First-principles data

Formula, Space group, Theory, Mean altermagnetic spin-splitting energy calculated with the HSE06 hybrid functional [eV]
CrSbO3, Pnma, HSE06 hybrid DFT, 0.043